DFT results

Task: estimate the PBEsol result for the (100) face of Co3Pd (Imm2) (film 3.9 angstroms in thickness).
Answer: net moment 1.50 μB/atom

Q: What does RPBE give for the (100) surface of Mn2Sb (P4/nmm) (7.7 Å film) (remark: not the ground state)?
A: The net moment is 2.02 μB/atom.

Q: What does r2SCAN give for the (10-10) surface of dhcp Co (P63/mmc) (8.6 Å film)?
A: The net moment is 1.81 μB/atom.

Task: estimate the PBEsol result for FeCoPt (Imm2).
Answer: net moment 1.57 μB/atom

Q: What does LDA give for the (101) face of L10 NiFe (film 6.2 angstroms in thickness)?
A: The net moment is 1.68 μB/atom.

Q: What does PBE give for the (111) face of L12 Fe3Pt (film 8.6 angstroms in thickness)?
A: The net moment is 2.21 μB/atom.

Q: What does PBE give for Fe2PtNi9 (Cmmm)?
A: The net moment is 0.95 μB/atom.

Task: estimate the PBE result for the (001) surface of bcc Fe (Im-3m) (12.6 Å film).
Answer: net moment 2.32 μB/atom

Task: estimate the AM05 result for a two-dimensional structure of CoNiBr4 (C2/m) (2-layer stack).
Answer: net moment 0.83 μB/atom

Task: estimate the PBE result for VSi3C4 (P3m1).
Answer: net moment 0.07 μB/atom

Q: What does PW91 give for the (100) surface of rutile VO2 (P42/mnm) (11.3 Å film)?
A: The net moment is 0.33 μB/atom.

Q: What does LDA give for a two-dimensional structure of Mg3CuCl8 (P2/m) (1-layer)?
A: The net moment is 0.02 μB/atom.